DFT results

SiO2 glass with six Si atoms per OH group (represented by Si36O75H6), reaction Si-O + H2S → Si-SH + H-O of one molecule with one Si-O bond, reactant state with the molecule at the site, one scissile bond of 1.61 Å picked for a low-energy TS, attacked Si centre bearing 4 O, departing O bearing 2 Si at 140° to the scissile bond / r²SCAN+rVV10 (remark: the glass is a bond-switching model) / distance between the attacked Si and the leaving O: 1.61 Å / d(Si–S) between the attacked atom and the S from the molecule: 3.61 Å / distance between the attacking molecule's sulfur and the transferring hydrogen: 1.34 Å / separation between the departing oxygen and the hydrogen being transferred: 2.97 Å
vitreous ZrSiO4, reaction Si-O + NH3 → Si-NH2 + H-O of one molecule with one Si-O bond, at one 1.68 Å bond picked for a low product, with the attacked Si bonded to 4 O, and the leaving O to 1 Si and 2 Zr at angles of 101° and 129° to the bond, with the molecule beside it, before it reacts / r²SCAN+rVV10 (remark: a learned potential made the glass; other bonds change too) / distance between the attacked Si and the leaving O: 1.66 Å / d(Si–N) between the attacked atom and the N from the molecule: 3.44 Å / distance between the attacking molecule's nitrogen and the transferring hydrogen: 1.03 Å / separation between the departing oxygen and the hydrogen being transferred: 4.90 Å
P-doped amorphous SiO2 (PSG) with eight Si atoms for every P atom (simulation cell Si32P4O74), reaction Si-O + H2S → Si-SH + H-O of one molecule with one Si-O bond, reactant state with the molecule at the site, one scissile bond of 1.62 Å picked for a low-energy TS, attacked Si centre bearing 4 O, departing O bearing 2 Si at 132° to the scissile bond / r²SCAN+rVV10 (remark: the glass is a bond-switching model) / distance between the attacked Si and the leaving O: 1.63 Å / d(Si–S) between the attacked atom and the S from the molecule: 3.85 Å / distance between the attacking molecule's sulfur and the transferring hydrogen: 1.34 Å / separation between the departing oxygen and the hydrogen being transferred: 2.34 Å
amorphous SiOₓ with x = 1.75 (modelled as Si40O70), reaction Si-O + HCl → Si-Cl + H-O of one molecule with one Si-O bond, at one 1.62 Å bond picked as typical, with the attacked Si bonded to 3 O and 1 Si, and the leaving O to 2 Si at an angle of 156° to the bond, at the transition state / r²SCAN+rVV10 (remark: the glass is a bond-switching model) / distance between the attacked Si and the leaving O: 1.92 Å / d(Si–Cl) between the attacked atom and the Cl from the molecule: 2.63 Å / distance between the attacking molecule's chlorine and the transferring hydrogen: 1.60 Å / separation between the departing oxygen and the hydrogen being transferred: 1.09 Å
vitreous Y2Si2O7, reaction Si-O + NH3 → Si-NH2 + H-O of one molecule with one Si-O bond, at one 1.65 Å bond picked for a low product, with the attacked Si bonded to 4 O, and the leaving O to 1 Si and 2 Y at angles of 92° and 122° to the bond, at the transition state / r²SCAN+rVV10 (remark: a learned potential made the glass; other bonds change too) / distance between the attacked Si and the leaving O: 2.08 Å / d(Si–N) between the attacked atom and the N from the molecule: 1.84 Å / distance between the attacking molecule's nitrogen and the transferring hydrogen: 1.04 Å / separation between the departing oxygen and the hydrogen being transferred: 1.67 Å
amorphous SiO2 of low density, reaction Si-O + HCl → Si-Cl + H-O of one molecule with one Si-O bond, at one 1.62 Å bond picked as typical, with the attacked Si bonded to 4 O, and the leaving O to 2 Si at an angle of 123° to the bond, in the product / r²SCAN+rVV10 (remark: the glass is a bond-switching model) / distance between the attacked Si and the leaving O: 4.09 Å / d(Si–Cl) between the attacked atom and the Cl from the molecule: 2.00 Å / distance between the attacking molecule's chlorine and the transferring hydrogen: 3.54 Å / separation between the departing oxygen and the hydrogen being transferred: 0.97 Å
vitreous HfSiO4, reaction Si-O + NH3 → Si-NH2 + H-O of one molecule with one Si-O bond, reacted state of one typical bond of 1.59 Å, first shell of 4 O around the attacked Si and 1 Si + 1 Hf around the departing O, whose bond angle is 157° / r²SCAN+rVV10 (remark: a learned potential made the glass; other bonds change too; the attacked bond doesn't fully break) / distance between the attacked Si and the leaving O: 1.86 Å / d(Si–N) between the attacked atom and the N from the molecule: 1.88 Å / distance between the attacking molecule's nitrogen and the transferring hydrogen: 3.25 Å / separation between the departing oxygen and the hydrogen being transferred: 0.97 Å
borophosphosilicate glass (Si28B6P4O75, B:P:Si = 3:2:14), reaction Si-O + H2S → Si-SH + H-O of one molecule with one Si-O bond, encounter complex before reaction at one typical 1.61 Å bond, first shell of attacked Si: 4 O, of departing O: 2 Si, angle at O 150° / r²SCAN+rVV10 (remark: the glass is a bond-switching model) / distance between the attacked Si and the leaving O: 1.61 Å / d(Si–S) between the attacked atom and the S from the molecule: 4.59 Å / distance between the attacking molecule's sulfur and the transferring hydrogen: 1.34 Å / separation between the departing oxygen and the hydrogen being transferred: 4.03 Å
vitreous La2Si2O7, reaction Si-O + HBr → Si-Br + H-O of one molecule with one Si-O bond, product of attack on a representative 1.66 Å Si–O bond, attacked Si initially coordinated by 4 O, leaving O by 2 Si at 118° to that bond / r²SCAN+rVV10 (remark: a learned potential made the glass; other bonds change too) / distance between the attacked Si and the leaving O: 3.30 Å / d(Si–Br) between the attacked atom and the Br from the molecule: 2.26 Å / distance between the attacking molecule's bromine and the transferring hydrogen: 2.95 Å / separation between the departing oxygen and the hydrogen being transferred: 0.98 Å